B2GP-PLYP-D3(BJ)//ωB97X-D3(BJ) run on the gas-phase dissociative ionization e⁻ + La(SMe)3 → La(SMe)2⁺ + SMe + 2 e⁻ (remark: not checked against measurements) finished: thermochemical threshold energy at 0 K = 9.13 eV
DFT-r2SCAN run on Ir (iridium) (Fm-3m), free-standing (110) slab, 1.09 nm thick,, 8 layers of atoms, upper face decorated with ordered fluorine adatoms at an areal density of 9.5 nm⁻² (remark: this method missed its lab check on elements' work functions; magnetic here, unlike the bulk, perhaps spuriously) finished: work function (mean of the top and bottom faces) = 6.23 eV
LAK run on SrNi2P4 (Fddd), crystal structure from r²SCAN, cell edges a, b, c in order of increasing length finished: product ρλ of resistivity and mean free path (constant mean free path, along a) = 28.4 ×10⁻¹⁶ Ω m², product ρλ of resistivity and mean free path (constant mean free path, along b) = 18.4 ×10⁻¹⁶ Ω m², product ρλ of resistivity and mean free path (constant mean free path, along c) = 35.3 ×10⁻¹⁶ Ω m², product ρλ of resistivity and mean free path (constant mean free path, from the conductivity's mean over directions) = 25.4 ×10⁻¹⁶ Ω m²
r²SCAN+rVV10 run on aluminum- and phosphorus-doped TiO2 anatase (1 Al and 1 P in place of titanium in 16 formula units), most stable of the configurations tested, unstressed, P1 space group (remark: not checked against measurements) finished: mean bond length of Ti = 1.937 Å, effective coordination number of Ti = 5.7, mean bond length of Al = 1.870 Å, effective coordination number of Al = 4.9, mean bond length of P = 1.549 Å, effective coordination number of P = 4
r²SCAN+rVV10 run on bare Rh(111) slab, C atom (in C6H18HfN3; bonded to 3 H and N; C-N 1.45 Å) of the adsorbed product of the step Hf(NMe2)4 → Hf(NMe2)3* + NMe2*, θ = 1.01 nm⁻² (remark: the product may have lower forms) finished: bond length C-H = 1.10 Å, height above the adsorbate-free surface's top heavy atom = 3.9 Å
ωB97M-V//PBE0-D3(BJ) run on the gas-phase reaction InCl3(PMe3) → InCl3 + PMe3 (remark: this method missed its lab check) finished: bond dissociation enthalpy at 298 K = 139.7 kJ/mol, Gibbs energy of reaction at 298 K and 1 bar = 96 kJ/mol, Gibbs energy of reaction at 500 K and 1 bar = 63 kJ/mol, Gibbs energy of reaction at 700 K and 1 bar = 30 kJ/mol
TASK run on interstitial O near the interface of amorphous HfO2 on amorphous InGaZn4O7, 1.2 Å into the amorphous HfO2 from interface 1, bonded to 2 O at charge +2, bonded to 2 Hf + 1 Zn at charge -2 (remark: one site in one model; the defect moves or rebonds away from this site; the same calculation in HSE06 missed its lab check) finished: effective correlation energy U (charge 0) = 1.22 eV
B2GP-PLYP-D3(BJ)//ωB97X-D3(BJ) run on the gas-phase dissociative ionization e⁻ + SiHFI → SiHF + I⁺ + 2 e⁻ (remark: not checked against measurements) finished: thermochemical threshold energy at 0 K = 12.22 eV
B3LYP-D4/C-PCM with no outer waters run on [Cu(H2PO4)(H2O)3] dissolved in water, roughly tetrahedral, singlet, ligand bound by 1 phosphoryl O, protonated at phosphoryl O ×2; ligand, in any protonation state: phosphate finished: O-H bond length of the most positive H = 0.973 Å, zero-point energy = 291.2 kJ/mol, coordination number of Cu = 4
DFT-PBEsol run on 5-atom Al cluster on α-cristobalite SiO2(101) with 4.9 F per 100 Å², not reacted with the substrate (remark: the same calculation in r2SCAN+rVV10 missed its lab check; rests on an intact structure that is metastable against reacting with the surface; the flat form isn't level) finished: energy of the heaped or upright form less the flat-lying form = 0.01 eV
rev-vdW-DF2//r²SCAN+rVV10 run on clean TiN (100) facet, reaction Ru(EtCp)2 → C14H17Ru* + H* (by C-H scission, on the surface's metal atoms; Ru(EtCp)2 = bis(ethylcyclopentadienyl)ruthenium) at a full inhibitor layer of methanethiol (bound by MeSH → CH3S* + ½ H2; 6.2 per nm²), less one molecule per cell,, 1.78 nm² supercell (remark: not checked against measurements; a higher saddle may lie on the way) finished: transition-state energy (relative to the separated reactants) = 2.14 eV, activation barrier (from the adsorbed state) = 2.74 eV, shift of the transition-state energy by the inhibitor (inhibited less uninhibited surface, each at its best site) = 1.66 eV
scalar-relativistic CCSD(T) run on an isolated pair of neutral Na and Mn atoms, lowest electronic state found, relative to the separate atoms (remark: not checked against measurements) finished: interaction energy (0.15 Å apart) = 9540.8 eV, interaction energy (0.2 Å apart) = 5430.1 eV, interaction energy (0.25 Å apart) = 3405.4 eV, interaction energy (0.3 Å apart) = 2306.1 eV, interaction energy (0.35 Å apart) = 1597.9 eV, interaction energy (0.4 Å apart) = 1101.9 eV
PBE0-D3(BJ) run on the gas-phase reaction AlH2(CH3) → AlH + CH4 (remark: not checked against measurements) finished: reaction enthalpy at 298 K = 115.6 kJ/mol, reaction entropy at 298 K and 1 bar = 99 J/(mol K)
harmonic transition-state theory on r²SCAN+rVV10//rev-vdW-DF2 run on NH3* + Br* → NH2* + HBr* on the Si-terminated (10-11) surface of hexagonal MoSi2 (remark: the same calculation in rev-vdW-DF2 missed its lab check on barriers) finished: log10 of the backward rate constant in s⁻¹ (300 °C, per site at unit coverages) = 7.3
DFT-PBEsol run on CuAl (C2/m), aluminum atoms randomly occupying copper lattice sites, c = 6.0/100 per lattice site, or 12% relative to Cu sites only finished: root-mean-square displacement of the atoms from their lattice sites = 0.09 Å, largest principal strain against the perfect crystal at equal volume (in any cell, uncertain by up to 2 points) = 0.9 %
ωB97M-V/SMD//B3LYP-D4 run on the aqueous cleavage of the Si-Si bond of Si(OH)3-SiH3 (a cluster model of silicon) by acid hydrolysis with H3O⁺, 3 further explicit waters, etchant at 1 mol/L, associative path (remark: this method missed its lab check; the change with temperature is unreliable; probably too high, as the hydronium must stay beside the bond) finished: Gibbs energy barrier at 80 °C (largest rise from the reactants or any minimum reached first) = 150.3 kJ/mol, log10 of the Eyring rate per bond in s⁻¹ (80 °C, 1 mol/L of etchant) = -9.4, Gibbs energy barrier at 160 °C (largest rise from the reactants or any minimum reached first) = 166.4 kJ/mol, log10 of the Eyring rate per bond in s⁻¹ (160 °C, 1 mol/L of etchant) = -7.1